Calculated properties

Q: What does PBEsol give for HfRu4VN6 (P3m1)?
A: The frequency of the lowest Γ-point optical mode (negative values denote imaginary frequencies) is -142.9 cm⁻¹.

Q: What does PET-OMAD-S (machine-learned potential) give for CuAl3 (Pm-3n)?
A: The enthalpy of formation is 0.03 eV/atom.

Task: estimate the HSE06 result for PbB2SiO6 (R-3) (remark: without LO-TO splitting).
Answer: highest phonon wavenumber at q = 0 (without LO–TO splitting) 1275 cm⁻¹

Task: estimate the PBEsol result for NbSi3CGe3 (R3m).
Answer: elastic modulus C33 174.0 GPa, elastic modulus C44 26.75 GPa, Poisson's ratio (Hill) 0.333, longitudinal sound velocity vl (polycrystalline) 5.761 km s⁻¹, transverse elastic wave velocity in the polycrystal 2.882 km s⁻¹ and elastic Debye temperature θD 363.1 K

Task: estimate the PET-OMAD-S (machine-learned potential) result for CaAuZn2Si (I4mm) (-3.6% strain applied along the [100] axis) (remark: without LO-TO splitting).
Answer: highest phonon wavenumber at q = 0 (without LO–TO splitting) 340 cm⁻¹

Q: What does HISS give for NiSn2 (Fm-3m)?
A: The frequency of the lowest Γ-point optical mode (negative values denote imaginary frequencies) is 151.5 cm⁻¹.

Task: estimate the HSE06 result for VRh (Cmmm) (+4.5% biaxial strain in the (100) plane, other dimensions held).
Answer: frequency of the lowest Γ-point optical mode (negative values denote imaginary frequencies) 128.0 cm⁻¹

Task: estimate the PBEsol result for ZnIn2 (I4/mcm) (in the AgIn2 lattice).
Answer: 300 K lattice-scattering resistivity in the basal plane 10.32 uOhm cm, phonon-limited resistivity along the c axis at 300 K 10.57 uOhm cm, electron-phonon coupling constant λ 0.759 and electron MFP at 300 K 8.517 nm